* Si(OSiH₃)(OH)F-OSiH₃ + HF₂⁻ + NH₄⁺ reaction (aqueous, Si-O cleavage, SiO₂ cluster model), 3 additional explicit water molecules, 1 M preassociated etchant, associative pathway: B3LYP-D4/C-PCM (remark: this method missed its lab check) Gibbs energy rise at 25 °C (between the two points that set ωB97M-V's barrier) 49.3 kJ/mol
* Si–Ge bond oxidation by peracetic acid in water (Si(OH)₃–Ge(GeH₃)₃ cluster model of SiGe), 3 extra explicit H2O, [etchant] = 1 M, multistep oxidation pathway: B3LYP-D4/C-PCM (remark: this method missed its lab check; ωB97M-V's barriers for Ge and SiGe are far above those from measured etch rates) Gibbs energy rise at 25 °C (between the two points that set ωB97M-V's barrier) 50.8 kJ/mol
* B-O bond of B(OH)F-OSi(OH)₃ (model cluster of borosilicate glass) cleaved in water by HF with added HCl, 3 additional explicit water molecules, 1 M preassociated etchant, associative pathway: B3LYP-D4/C-PCM (remark: this method missed its lab check; rough, as its top isn't a saddle) Gibbs energy rise at 25 °C (between the two points that set ωB97M-V's barrier) 36.3 kJ/mol
* the aqueous cleavage of the In-O bond of In(OH)2(H2O)-OZn(OH)(H2O)2 (a cluster model of an oxide of In, Ga, Zn or Sn, such as IGZO or ITO) by HF, 3 further explicit waters, etchant at 1 mol/L, a path on which the metal first binds the new group: B3LYP-D4/C-PCM (remark: this method missed its lab check; the metal has fewer neighbors than in many solids, so may react far more easily than its film; the metal may hold too few waters; ωB97M-V's barriers on metals are below measured ones; forms with a further bridge, which can be much lower, were left out) Gibbs energy rise at 25 °C (between the two points that set ωB97M-V's barrier) 39.1 kJ/mol
* Hf(OH)₃-NH₂ + HF/H₃O⁺ reaction (aq, Hf–N cleavage, cluster model of oxidized Hf nitride surface), route starting with metal binding of the new group, in 1 M pre-associated etchant with 3 extra explicit solvent waters: B3LYP-D4/C-PCM (remark: this method missed its lab check; the metal has fewer neighbors than in many solids, so may react far more easily than its film; the metal may hold too few waters; ωB97M-V's barriers on metals are below measured ones) Gibbs energy rise at 25 °C (between the two points that set ωB97M-V's barrier) 52.2 kJ/mol
* H₃O⁺-mediated Al–Sb bond hydrolysis in Al(OH)₂(H₂O)–SbH₂ (AlSb cluster model) in aqueous solution, hydrolytic pathway, 1 M etchant, 3 added explicit waters: B3LYP-D4/C-PCM (remark: this method missed its lab check; the metal has fewer neighbors than in many solids, so may react far more easily than its film; the metal may hold too few waters; ωB97M-V's barriers on metals are below measured ones) Gibbs energy rise at 25 °C (between the two points that set ωB97M-V's barrier) 53.4 kJ/mol
* Si–O bond cleavage in Si(CH₂CH₂CF₃)(CH₃)₂-OSiH₃ (silylated oxide or low-k film cluster model) by HF₂⁻ in aqueous solution, with 3 extra explicit water molecules and 1 M etchant, via an associative route: B3LYP-D4/C-PCM (remark: this method missed its lab check) Gibbs energy rise at 25 °C (between the two points that set ωB97M-V's barrier) 99.8 kJ/mol
* wet-etch step in which HF in water breaks the Si-O bond of the SiO₂ cluster model SiF₃-OSiH₃, with 6 extra explicit water molecules and 1 M etchant, via an associative route: B3LYP-D4/C-PCM (remark: this method missed its lab check; rough, as its top isn't a saddle) Gibbs energy rise at 25 °C (between the two points that set ωB97M-V's barrier) 33.8 kJ/mol